Computed values

According to ωB97M-V/SMD//B3LYP-D4, HF attack on the Si-O bond of Si(C(CH3)3)(OH)2-OSiH3 in water (cluster model of a low-k dielectric or a silane monolayer) (extra explicit waters: 3, etchant: 1 M, mechanism: associative) (remark: this method missed its lab check) has an electronic energy of the product complex relative to the isolated reactants of -49.3 kJ mol⁻¹.

According to ωB97M-V/SMD//B3LYP-D4, Si–Si bond rupture in aqueous medium with OH⁻ as the etching species (silicon represented by the cluster SiH2(SiH3)–SiH3) (extra explicit waters: 4, etchant: 1 M, mechanism: associative) (remark: this method missed its lab check) has an electronic energy of the product complex relative to the isolated reactants of -121.5 kJ mol⁻¹.

According to ωB97M-V/SMD//B3LYP-D4, aqueous-phase rupture of the Si–Ge linkage in SiH(OH)2-GeH3, a cluster mimicking SiGe, by HF2⁻ in the presence of NH4⁺ (3 extra explicit H2O, [preassociated etchant] = 1 M, associative mechanism) (remark: this method missed its lab check) has an electronic energy of the product complex relative to the isolated reactants of -151.1 kJ mol⁻¹.

At the ωB97M-V/SMD//B3LYP-D4 level, the O-O-bond-conserving cleavage of the Si-N bond of Si(OH)2F-NHSiH3 by anionic HO2⁻ in water (cluster model of silicon nitride) (extra explicit waters: 3, etchant: 1 M, mechanism: associative) (remark: this method missed its lab check) shows an electronic energy of the product complex relative to the isolated reactants of -113.8 kJ mol⁻¹.

According to ωB97M-V/SMD//B3LYP-D4, H2PO4⁻-mediated Si–N bond breaking in the Si(OH)2F-NHSiH3 cluster model of silicon nitride in water (extra explicit waters: 3, etchant: 1 M, mechanism: associative) (remark: this method missed its lab check) has an electronic energy of the product complex relative to the isolated reactants of -90.6 kJ mol⁻¹.

At the ωB97M-V/SMD//B3LYP-D4 level, Ge-Ge bond cleavage in Ge(OH)F2-GeH3 (a cluster model of germanium) by OH⁻ in aqueous solution (extra explicit waters: 3, etchant: 1 M, mechanism: associative) (remark: this method missed its lab check) shows an electronic energy of the product complex relative to the isolated reactants of -131.0 kJ mol⁻¹.

According to ωB97M-V/SMD//B3LYP-D4, the aqueous cleavage of the Si-O bond of Si(OH)3-OH by water (helped by H2PO4⁻) (extra explicit waters: 3, etchant: 1 M, mechanism: associative) (remark: this method missed its lab check) has an electronic energy of the product complex relative to the isolated reactants of -51.1 kJ mol⁻¹.

According to ωB97M-V/SMD//B3LYP-D4, aqueous-phase rupture of the Si–Ge linkage in SiH(GeH3)(OH)-GeH3, a cluster mimicking SiGe, by HF2⁻ in the presence of NH4⁺ (3 extra explicit H2O, [preassociated etchant] = 1 M, associative mechanism) (remark: this method missed its lab check) has an electronic energy of the product complex relative to the isolated reactants of -146.5 kJ mol⁻¹.

At the ωB97M-V/SMD//B3LYP-D4 level, the aqueous Si(GeH3)(OH)2-GeH3 + OH⁻ reaction (Si–Ge cleavage, SiGe cluster model) (1 extra explicit H2O, etchant concentration 1 mol/L, stepwise via adduct) (remark: this method missed its lab check; with so few waters the separated reactants lie too high, so the etchant seems too reactive) shows an electronic energy of the product complex relative to the isolated reactants of -169.3 kJ mol⁻¹.

According to ωB97M-V/SMD//B3LYP-D4, Ge–O bond breaking by HF(aq) in the oxide of SiGe modeled as a Ge(OH)3-OSiH3 cluster (no explicit water beyond the model, etchant concentration 1 mol·L⁻¹, associative mechanism) (remark: this method missed its lab check) has an electronic energy of the product complex relative to the isolated reactants of -36.1 kJ mol⁻¹.

According to ωB97M-V/SMD//B3LYP-D4, the aqueous oxidation of the Si-H bond of an edge Si(OH)-H group on an H-capped ten-atom silicon cage modelling the Si(100) face, by H2O2 with HCl (microsolvated by 3 additional waters, 1 M etchant with its components preassociated, oxidation via a stepwise route) (remark: this method missed its lab check) has an electronic energy of the product complex relative to the isolated reactants of -495.1 kJ mol⁻¹.

According to ωB97M-V/SMD//B3LYP-D4, the rupture of the Si–N bond of Si(NHSiH3)(OH)2-NHSiH3 (a molecular model of silicon nitride) by the OH⁻ anion together with the N(CH3)4⁺ cation in water (3 extra explicit H2O, [preassociated etchant] = 1 M, associative mechanism) (remark: this method missed its lab check) has an electronic energy of the product complex relative to the isolated reactants of -111.2 kJ mol⁻¹.

At the ωB97M-V/SMD//B3LYP-D4 level, the aqueous oxidation of the Si-Si bond of Si(OH)3-SiH2PH2 (a cluster model of phosphorus-doped silicon) by peracetic acid (reactants plus 3 explicit H2O, etchant conc. 1 M, multistep oxidative route) (remark: this method missed its lab check) shows an electronic energy of the product complex relative to the isolated reactants of -608.4 kJ mol⁻¹.

At the ωB97M-V/SMD//B3LYP-D4 level, the cleavage of the Si-N bond in Si(NH2)3-NH2 (a Si3N4 model cluster) by aqueous F⁻ (extra explicit waters: 6, etchant: 1 M, mechanism: associative) (remark: this method missed its lab check) shows an electronic energy of the product complex relative to the isolated reactants of -94.0 kJ mol⁻¹.

At the ωB97M-V/SMD//B3LYP-D4 level, the aqueous cleavage of the Si-O bond of Si-OH at a bridgehead of the cage Si(OSiH2O)3SiH (a cluster model of SiO2) by H3PO4 (extra explicit waters: 3, etchant: 1 M, mechanism: associative) (remark: this method missed its lab check) shows an electronic energy of the product complex relative to the isolated reactants of -49.9 kJ mol⁻¹.